1. InGa₄P₂As₃ (space group Imm2): DFT-PBEsol average volume per atom 23 Å3/atom
2. Zn2Ni12CuAg (space group Cmmm), -0.75% biaxial strain in the (001) plane: DFT-PBEsol electronic density of states near the Fermi level (within about 0.4 eV) 1.332 states/eV per atom, spin polarisation near the Fermi level -42.32 %, max. atomic spin moment m_s 0.472 Bohr magnetons, E_strain 1.255 meV/atom, average in-plane stress (σ_xx + σ_yy)/2 (tensile > 0) -2.494 GPa
3. Y₄Ir₇Si₆ (space group Im3̄m): DFT-PBEsol formation enthalpy -1.1 eV/atom
4. Y₂ZnSb₄ (space group P4̄m2): MS0 electronic density of states near the Fermi level (within about 0.2 eV) 0.319 states/eV per atom